Computed values

We ran r2SCAN meta-GGA on HgZn₅Se₆ in No. 6 (+2% isotropic strain within the (001) plane) and found that its a is 7.188 angstrom, its unit-cell parameter b is 4.140 angstrom, its c is 9.843 angstrom, its density is 5.677 g/cm^3, its average distance from each atom to its closest neighbor is 2.476 angstrom and its shortest Hg–neighbor distance in the first coordination shell is 2.647 angstrom.
When Sc₂AlN₃ in No. 164 (ε = +3% along [11̄00], all other strain components zero) is calculated with DFT (PBEsol), the strain energy Es is 11.94 meV/atom and the σ_uniaxial (tensile > 0) is 12.39 GPa.
When ordered Sc₀.₅Ga₀.₅N in No. 166 is calculated with DFT (PBE), the elastic stiffness coefficient c33 is 404.3 GPa, the elastic stiffness coefficient c44 is 73.88 GPa, the ν_VRH is 0.304, the longitudinal sound speed in the polycrystalline material is 7.602 km/s, the transverse elastic wave velocity in the polycrystal is 4.037 km/s and the Debye temperature ΘD from the average sound velocity is 610.5 K.
When TaTiN in No. 157 is calculated with r2SCAN meta-GGA, the density is 10.54 g/cm^3, the average distance from each atom to its closest neighbor is 2.114 angstrom, the a is 5.238 angstrom, the c is 4.828 angstrom and the mean bond length between the Ti site and its 3 nearest neighbours is 2.093 angstrom.
When ordered Sn₀.₁₂₅Ge₀.₁₂₅Si₀.₇₅ in No. 6 is calculated with HSE06 hybrid DFT (remark: doubtful: the step to a band edge, which was taken from another method's bands, may not hold here), the calculated band-gap energy is 0.82 eV.
We ran PET-OMat-S (machine-learned potential) on Fe3Co3Mg2C2 in P4mm and found that its Voigt–Reuss–Hill shear modulus is 95.98 GPa, its Young's modulus (Voigt–Reuss–Hill average) is 238.3 GPa, its elastic stiffness coefficient c11 is 326.4 GPa, its elastic stiffness coefficient c12 is 68.29 GPa, its elastic stiffness coefficient c13 is 66.28 GPa and its elastic stiffness coefficient c33 is 328.3 GPa.
We ran MACE-MPA-0 (machine-learned potential) on ordered In₀.₅Al₀.₅GaS₃ in No. 8 (remark: without LO-TO splitting) and found that its highest Γ-point phonon frequency is 354 1/cm.
When Hf₄CdAlC₂ in No. 187 is calculated with MACE-MPA-0 (machine-learned potential), the cell volume per atom is 17.1 A^3/atom.